{"compound": "CH2C(CH)O + O → CH2C(C)O + OH reaction with all species adsorbed on Pt(111)", "method": "r2SCAN+rVV10//rev-vdW-DF2", "remark": "the same calculation in rev-vdW-DF2 missed its lab check", "ETS − EIS, with the reactants adsorbed separately as the initial state [eV]": 1.54}
{"compound": "reaction MoCp(CO)2(NO)* + H* → Mo(CO)2(NO)* + CpH* on Mo(110) precovered with 11.4 H per nm²", "system": "A = 1.75 nm²", "method": "RPBE//rev-vdW-DF2", "remark": "an adsorbed state may be short-lived; only an estimate, as no saddle converged", "ETS − EIS, with the reactants adsorbed separately as the initial state [eV]": 4.84}
{"compound": "reaction H2O* + Cl* → HCl* + OH* on Si-terminated Mo5Si3(110)", "method": "RPBE//rev-vdW-DF2", "ETS − EIS, with the reactants adsorbed separately as the initial state [eV]": 0.79}
{"compound": "NH3 + Cl → NH2 + HCl reaction with all species adsorbed on Cu(111)", "method": "RPBE//rev-vdW-DF2", "remark": "the top lies below the separated reactants or products", "ETS − EIS, with the reactants adsorbed separately as the initial state [eV]": 1.45}
{"compound": "the reaction CHCHCHCCCHO* + O* → CHCHCHCCCO* + OH* on Ru(10-11)", "method": "optB88-vdW//rev-vdW-DF2", "remark": "the same calculation in rev-vdW-DF2 missed its lab check", "ETS − EIS, with the reactants adsorbed separately as the initial state [eV]": 2.02}
{"compound": "the reaction NH3* + Cl* → NH2* + HCl* on N-terminated ε-TaN(10-11)", "method": "r2SCAN+rVV10//rev-vdW-DF2", "remark": "the same calculation in rev-vdW-DF2 missed its lab check; freeing the products takes more than this barrier; only an estimate, as no saddle converged; a reactant or product has no intact minimum", "ETS − EIS, with the reactants adsorbed separately as the initial state [eV]": 2.14}
{"compound": "NH3* + F* → NH2* + HF* on the Si-terminated PtSi(011) surface (b < a < c)", "method": "optB88-vdW//rev-vdW-DF2", "remark": "the same calculation in rev-vdW-DF2 missed its lab check; the saddle is mainly another motion than the bond's breaking; the top lies below the separated reactants or products", "ETS − EIS, with the reactants adsorbed separately as the initial state [eV]": 1.42}
{"compound": "surface reaction Ta(CH3)3Cl2(ads) + SiCl3(ads) → Ta(CH3)3Cl(ads) + SiCl4(ads) on Si-terminated TaSi2(10-12)", "method": "optB88-vdW//rev-vdW-DF2", "remark": "the same calculation in rev-vdW-DF2 missed its lab check", "ETS − EIS, with the reactants adsorbed separately as the initial state [eV]": 1.65}
{"compound": "Langmuir–Hinshelwood step H2* + Cl* → HCl* + H* on Al-terminated Al3Ti(110)", "method": "r2SCAN+rVV10//rev-vdW-DF2", "remark": "the same calculation in rev-vdW-DF2 missed its lab check; DFT didn't follow the whole path", "ETS − EIS, with the reactants adsorbed separately as the initial state [eV]": 1.31}
{"compound": "the reaction Zn(C2H5)* + IrCl3* → Zn(C2H5)Cl* + IrCl2* on Ir(111)", "method": "optB88-vdW//rev-vdW-DF2", "remark": "the same calculation in rev-vdW-DF2 missed its lab check", "ETS − EIS, with the reactants adsorbed separately as the initial state [eV]": 0.62}
{"compound": "elementary step NH3* + Cl* ⟶ NH2* + HCl* on Cl-precovered Rh(111) at 6.0 Cl per nm²", "system": "A = 1.01 nm²", "method": "rev-vdW-DF2", "remark": "this method missed its lab check on clean surfaces' barriers", "ETS − EIS, with the reactants adsorbed separately as the initial state [eV]": 2.00, "reverse activation barrier from the separately adsorbed products [eV]": 0.60}
{"compound": "*Ti(NH)Cl3 + *H → *Ti(NH)Cl2 + *HCl on the mixed N/Ti-terminated TiN(100) surface", "method": "r2SCAN+rVV10//rev-vdW-DF2", "remark": "the same calculation in rev-vdW-DF2 missed its lab check; only an estimate, as no saddle converged; a reactant or product has no intact minimum", "ETS − EIS, with the reactants adsorbed separately as the initial state [eV]": 3.15}